Simulation summary

When N replacing O (site 5 of 5) in tetragonal ordered BaZr0.5Hf0.25Ti0.25O3 (No. 107) (8.33% N) is calculated with PBEsol+U, the cell spin magnetic moment is 1 Bohr magnetons and the maximum local spin moment is 0.580 Bohr magnetons.